Calculated properties

## monoclinic HfO2 in P21/c, Si on Hf's site next to Sn on Hf's site, in its lowest form at each charge
HSE results
remark: its two charges lie on unlike sites or axes; not checked against measurements
ε(0/2-) − Ev: 4.23 eV
pressure coefficient of the (0/-2) transition level relative to the valence band maximum: 35 meV/GPa
pressure coefficient of the depth of the (0/-2) charge transition level below the conduction band edge: -34 meV/GPa

## ordered Mg₀.₂₅Zn₀.₇₅Se in #215, carbon on the magnesium site, an ordered alloy
HSE results
remark: a charge may not be stable; the host's gap may be too narrow
ε(-/2-) − Ev: 2.35 eV
Ec − ε(-/2-): 0.29 eV

## corundum (aluminium oxide), defect pair of calcium on the aluminum site and the hydrogen interstitial, in its lowest form at each charge
HSE results
remark: not checked against measurements
ε(2+/+) − Ev: 0.29 eV
pressure coefficient of the (+2/+1) transition level relative to the valence band maximum: -16 meV/GPa
pressure coefficient of the depth of the (+2/+1) charge transition level below the conduction band edge: 68 meV/GPa

## MgO (magnesium monoxide), defect pair of gallium on the magnesium site and titanium on the magnesium site, in its lowest form at each charge
DD-r2SCAN results
remark: not checked against measurements
ε(+/-) − Ev: 7.07 eV
pressure coefficient of the (+1/-1) transition level relative to the valence band maximum: 40 meV/GPa
pressure coefficient of the depth of the (+1/-1) charge transition level below the conduction band edge: 25 meV/GPa

## rutile germanium oxide in #136, mercury on the germanium site, in its lowest form at each charge
DD-r2SCAN results
remark: not checked against measurements
ε(0/-) − Ev: 2.37 eV
pressure coefficient of the (0/-1) transition level relative to the valence band maximum: 30 meV/GPa
pressure coefficient of the depth of the (0/-1) charge transition level below the conduction band edge: 22 meV/GPa

## Co atom inserted into amorphous TeO₂, mean over cells' lowest sites
DD-PBE0 on r2SCAN geometries results
remark: not checked against measurements; a learned potential made the glass; charge or spin leaves the guest in some cells; an electronic state is unsure
ε(0/-) − Ev: 3.34 eV

## Ge (germanium), defect pair of a germanium vacancy and a germanium vacancy, net spin 2 μB at charge -2 and 1 μB at charge -3
HISS results
remark: the spin is unsure; this method missed its lab check
ε(2-/3-) − Ev: 0.67 eV
Ec − ε(2-/3-): 0.39 eV

## tetragonal barium titanium oxide, bismuth on the barium site
HSE06 + a hydrogenic model with r2SCAN's band mass results
remark: the perfect host is probably unstable at 0 K; spin-orbit coupling matters here, and is left out; the host's gap is unsure
ε(+/0) − Ev: 3.35 eV
Ec − ε(+/0): 0.00 eV

## β-gallia, defect pair of calcium on the gallium site and a vacancy on the oxygen sublattice, in its lowest form at each charge
HSE results
remark: its two charges lie on unlike sites or axes; not checked against measurements
ε(+/-) − Ev: 3.03 eV
pressure coefficient of the (+1/-1) transition level relative to the valence band maximum: -10 meV/GPa
pressure coefficient of the depth of the (+1/-1) charge transition level below the conduction band edge: 56 meV/GPa

## 4H-carborundum, defect pair of magnesium on the silicon site and the fluorine interstitial, in its lowest form at each charge
DD-r2SCAN results
remark: not checked against measurements
ε(0/-) − Ev: 1.34 eV
pressure coefficient of the (0/-1) transition level relative to the valence band maximum: 5 meV/GPa
pressure coefficient of the depth of the (0/-1) charge transition level below the conduction band edge: -2 meV/GPa

## rhombohedral Bi2Te3 in R-3m, Sr on Bi's site
HSE06 + a hydrogenic model with r2SCAN's band mass results
remark: spin-orbit coupling matters here, and is left out; this method missed its lab check
ε(0/-) − Ev: 0.00 eV
Ec − ε(0/-): 0.86 eV

## cubic dysprosium(III) oxide, chromium on the dysprosium site, on the 8a site with 6 O neighbours at a mean 2.28 Å
DD-RSH-CAM results
remark: less sure for a partly filled d or f shell; the host's gap may be too wide; this method missed its lab check
ε(2+/+) − Ev: 1.23 eV
Ec − ε(2+/+): 5.49 eV
ε(+/0) − Ev: 1.60 eV
Ec − ε(+/0): 5.12 eV
ε(0/-) − Ev: 5.24 eV
Ec − ε(0/-): 1.48 eV

## ordered Hf₀.₅Zr₀.₅O₂ in #2, potassium on the zirconium site, an ordered alloy
HSE results
remark: the host's gap may be too narrow
ε(+/0) − Ev: 0.90 eV
Ec − ε(+/0): 4.55 eV
ε(0/-) − Ev: 1.35 eV
Ec − ε(0/-): 4.09 eV
ε(-/3-) − Ev: 1.65 eV
Ec − ε(-/3-): 3.80 eV

## ordered In₀.₇₅Al₀.₂₅As in #215, gold on the indium site, an ordered alloy
HSE results
remark: spin-orbit coupling matters here, and is left out; less sure for a partly filled d or f shell
ε(0/-) − Ev: 0.55 eV
Ec − ε(0/-): 0.49 eV

## wurtzite cadmium(II) sulfide, iridium on the cadmium site
DD-RSH-CAM results
remark: spin-orbit coupling matters here, and is left out; less sure for a partly filled d or f shell; a charge may not be stable
ε(3+/2+) − Ev: 0.18 eV
Ec − ε(3+/2+): 2.63 eV

## an extra La atom in amorphous La2Si2O7, mean over cells' lowest sites
HSE06 on r2SCAN geometries results
remark: not checked against measurements; a learned potential made the glass
ε(3+/+) − Ev: 4.38 eV

## Si₂CN₄ (silicon carbodiimide nitride) in #41, iron interstitial
r2SCAN with HSE06 band edges results
remark: a lower state may be missing; less sure for a partly filled d or f shell; the carriers may be the host's own; a charge may not be stable; the host's gap may be too narrow
ε(-/2-) − Ev: 4.46 eV
Ec − ε(-/2-): 1.31 eV

## interstitial O in amorphous Ga-Zn oxide (Ga:Zn = 2:1), at a site where it rests at charge 0 as a peroxide ion, with O bonded to Ga at 1.96 Å, Zn at 2.02 Å, and O bonded to Zn at 1.98 Å, Ga at 1.98 Å
r²SCAN results
remark: a learned potential made the glass; not checked against measurements, and a related check on crystals missed; one site in one model; includes a lasting rearrangement of the glass
ε(0/2-) − Ev: 0.45 eV

## galena (lead sulphide) in #225, tungsten interstitial
DD-RSH-CAM results
remark: a lower state may be missing; spin-orbit coupling matters here, and is left out; less sure for a partly filled d or f shell; this method missed its lab check
ε(4+/3+) − Ev: 0.55 eV
Ec − ε(4+/3+): 0.04 eV

## GaAl7N8 in Cm, B on Al's site, an ordered alloy, on the 4b site with 4 N neighbours at a mean 1.89 Å
DD-RSH-CAM results
ε(+/0) − Ev: 1.32 eV
Ec − ε(+/0): 4.67 eV

## Aurivillius-phase strontium bismuth tantalum oxide in #36, manganese interstitial
HSE results
remark: a lower state may be missing; less sure for a partly filled d or f shell; a charge may not be stable; the host's gap is unsure; this method missed its lab check
ε(3+/2+) − Ev: 2.88 eV
Ec − ε(3+/2+): 0.88 eV
ε(2+/+) − Ev: 3.02 eV
Ec − ε(2+/+): 0.73 eV

## one Mn interstitial in porous carbon-doped oxide (SiCOH) with a methyl-to-Si ratio of 2/3, mean over cells' lowest sites
r2SCAN+rVV10 on r2SCAN geometries results
remark: not checked against measurements; the glass is a bond-switching model
ε(2+/+) − Ev: 2.62 eV
ε(+/0) − Ev: 3.17 eV

## HfSiO₄ (hafnium(IV) silicate) in #141, germanium on the hafnium site, net spin 0 μB at charge 0 and 1 μB at charge -1
HISS results
remark: one charge is never the lowest (negative U); this method missed its lab check
ε(0/-) − Ev: 4.75 eV
Ec − ε(0/-): 3.46 eV

## CdTe (cadmium(II) telluride), oxygen on the tellurium site
DD-RSH-CAM results
remark: spin-orbit coupling matters here, and is left out; a charge may not be stable
ε(0/-) − Ev: 1.96 eV
Ec − ε(0/-): 0.01 eV